Simulation summary

crystal; symmetry; system; method; remark; result
reactant complex of the gas-phase reaction Ru(acac)2(CO) + cyclo[NHSiH2NHSiH2] → RuH(cyclo[NSiH2NHSiH2])(acac)2(CO); -; "singlet; second reactant: a molecular model of a silazane ring of two Si; surface modeled: silicon nitride; acac: acetylacetonate"; ωB97X-D3(BJ); a structure keeps a stray imaginary mode; S − S(separated reactants) at 298 K and 1 bar -178.7 J/(mol K)
amorphous Si2N2O; -; reaction Si-N + CH3OH → Si-OCH3 + H-N of one molecule with one Si-N bond, at one 1.74 Å bond picked for a low product, with the attacked Si bonded to 1 O and 3 N, and the leaving N to 3 Si at angles of 115° and 121° to the bond; rev-vdW-DF2 on r2SCAN+rVV10 geometries; "barely checked against measurements; a learned potential made the glass; other bonds change too; probably about 0.2 eV too low, to judge by coupled cluster on molecules; includes the molecule's move from another atom, where it may react more easily; the attacked bond doesn't fully break"; barrier to reaction from the molecule's energetically most favourable state beside the bond 1.64 eV
monoclinic HfO2; P21/c; S on O's site next to W on Hf's site, charge -1, spin 3/2, on the O site with 3 Hf at a mean 2.08 Å, about C1 symmetry; DD-PBE0 on HSE06 geometries; -; "total spin-up minus spin-down population of the Hf atoms 0.14 electrons; total spin-up minus spin-down population of the O atoms 0.59 electrons; total spin-up minus spin-down population of the S atoms 0.08 electrons; total spin-up minus spin-down population of the W atoms 2.18 electrons"
β-Si₃N₄(0001) with 6.0 NH₂/nm² and 6.0 NH/nm²; -; "band of the Si-N stretch of NH2 bonded to Si (mixed with the motion of the slab's own bonds; 4 modes per cell) at the reacting site before the step N-H* + Hf(MeCp)2Me(OMe) → N-Hf(MeCp)2(OMe)* + CH4, 1.5 nm² surface cell"; r2SCAN+rVV10; such values missed their lab check in r2SCAN+rVV10; "intensity-weighted centroid of the harmonic frequencies 836 1/cm; harmonic wavenumber after deuteration (H → D) 794 1/cm"
the reaction SiCl4* → SiCl3* + Cl* on Ru/Si-terminated CsCl-type RuSi(110) precovered with 3.1 PF3 per nm²; -; 0.97 nm² cell; optB88-vdW//rev-vdW-DF2; "the same calculation in rev-vdW-DF2 missed its lab check on clean surfaces' barriers; DFT didn't follow the whole path; the clean surface's value is doubtful"; transition-state destabilisation relative to the clean surface, both energies referenced to the gas (positive = less stable) 0.21 eV
adsorbate-free InAs(110); -; reaction MeOH → OMe* + H* (dissociative adsorption), 1.57 nm² supercell; transition-state theory on HSE06-D3(BJ)//r2SCAN+rVV10; r2SCAN+rVV10 missed its lab check on barriers; "log10 of the gas-surface reaction rate in s⁻¹ per free site at a reactant gas pressure of 1 Torr and 200 °C -5.6; log10 of the gas-surface reaction rate in s⁻¹ per free site at a reactant gas pressure of 1 Torr and 300 °C -4.3; log10 of the gas-surface reaction rate in s⁻¹ per free site at a reactant gas pressure of 1 Torr and 400 °C -3.3; log10(k/s⁻¹) from the adsorbed state at 100 °C -8.0; log10(k/s⁻¹) from the adsorbed state at 200 °C -3.7; log10(k/s⁻¹) from the adsorbed state at 300 °C -0.9"
Zr substituting for Ru at the Σ3 (111)[1-10] symmetric tilt grain boundary in CsCl-type RuAl; -; most stable site, one solute atom per 0.62 nm²; r²SCAN; -; "closest Zr-Al separation at the solute atom 2.74 angstrom; closest Zr-Ru separation at the solute atom 2.77 angstrom; Bader charge of the Zr solute 1.33 e; m_Hirshfeld of the Zr solute 0.00 μB; V_Voronoi of the Zr solute 15.1 Å³"
cubic HfN; No. 225; Ga substitutional on N; r²SCAN; not checked against measurements; defect formation energy of dissolved Ga, chemical potentials set by bulk Ga and N₂ 6.82 eV
reaction MoH2Cp2* → MoHCp2* + H* on Mo/N-terminated β-Mo2N(001); -; -; rev-vdW-DF2; "this method missed its lab check; an adsorbate's ring lies on the surface, and has nearly left its metal; it probably has a faster way to split"; transition-state energy relative to the adsorbed reactant 0.46 eV
Ge(100)-(2×1), with one H on each dimer atom; -; etch step I(g) → I (on its neighbour Ge), with the surface's Ge-Ge (the named bond) parted, and Ge-H formed (the first reaction of I• near the Ge-Ge dimer bond of (*Ge)2(*GeH)GeI), 1.28 nm² cell; RPBE//r2SCAN+rVV10; "not checked against measurements; the radical is already chemically bound; without the halogen atom's spin-orbit coupling"; adsorption energy E_ads prior to reaction, with negative values for exothermic adsorption -0.42 eV
GaP(001)-(2×4) with mixed dimers and no other adsorbates; -; "reaction PH3(g) + Cl* → PH2* + HCl(g) (exchange with a surface group; the molecule's H atom bonds to the surface group's Cl atom, and the rest of the molecule stays on the surface) at a surface Ga atom, H adsorbed on a neighboring P atom, simulation cell of 2.36 nm²"; transition-state theory on RPBE//r2SCAN+rVV10; "not checked against measurements; a lower path may exist; the barrier may be largely the molecule's release from another site"; "log10 of the pseudo-first-order rate constant (s⁻¹) for reaction of a free site with the gas at 1 Torr and 400 °C -5.2; log10 of the pseudo-first-order rate constant (s⁻¹) for reaction of a free site with the gas at 1 Torr and 550 °C -3.7; log10 of the pseudo-first-order rate constant (s⁻¹) for reaction of a free site with the gas at 1 Torr and 700 °C -2.7"
In₀.₂₅Ga₀.₇₅N (0001) face covered with adsorbed hydrogen; -; reaction H* + H* → H2(g) (recombinative desorption) at two neighbouring top atoms (Ga-H and Ga-H), θ(H) = 3/4, in-plane cell area 1.11 nm²; rev-vdW-DF2//r2SCAN+rVV10; "not checked against measurements; one random arrangement of the alloy"; "ΔE_rxn (separated products) 2.03 eV; reaction energy with products still adsorbed 1.90 eV; product desorption energy 0.12 eV"
the aqueous cleavage of the Si-O bond of SiH(OSiH3)2-OSiH3 (a cluster model of hydrogen silsesquioxane) by HF2⁻; -; 3 further explicit waters, etchant at 1 mol/L, associative path; LC-ωPBE-D3(BJ)/SMD//B3LYP-D4; this method missed its lab check; "effective activation Gibbs energy at 25 °C (maximum rise above the lowest preceding minimum, reactants included) 55.4 kJ/mol; decadic logarithm of the Eyring–Polanyi rate per bond in s⁻¹ at 25 °C with etchant at 1 mol dm⁻³ 3.1"
amorphous In-Ga-O with In:Ga = 2:1; -; "O atom (bonded to 2 In and 1 Ga; to 3 In and 1 Ga without the defect; 2.72 Å from the defect) at an O vacancy (charge 0; the missing O was bonded to 1 In and 2 Ga; nearest metals In at 1.5 Å, Ga at 1.9 Å, In at 3.2 Å, Ga at 3.2 Å and Ga at 3.4 Å)"; LAK on r2SCAN geometries; "such values missed their lab check; a learned potential made the glass; includes a lasting rearrangement of the glass"; ¹⁷O quadrupole coupling C_Q (eQV_zz/h) 4.98 MHz
hexagonal GaN; -; La substitutional on Ga, q = +1, 1 unpaired spin; r²SCAN; "rough, as its electronic state depends on the k-points; sensitive to a small gap between the defect's levels"; "on-site force constant of La along the softest direction 14.8 eV/Å²; intermediate principal value of the onsite force-constant tensor Φ_ii of the lanthanum atom 14.9 eV/Å²; on-site force constant of La along the stiffest direction 17.3 eV/Å²"
amorphous InGaZnO4 of low density (5.24 g/cm³); -; "O atom (bonded to 2 Ga and 1 Zn; 3.43 Å from the defect) at an O vacancy (charge +2; the missing O was bonded to 1 In and 2 Ga; nearest metals Ga at 2.0 Å, In at 2.6 Å, Zn at 2.8 Å, Ga at 2.8 Å and Ga at 3.2 Å)"; r²SCAN; "such values missed their lab check; a learned potential made the glass; includes a lasting rearrangement of the glass"; "¹⁷O quadrupole coupling C_Q (eQV_zz/h) 4.89 MHz; electric field gradient asymmetry parameter 0.55"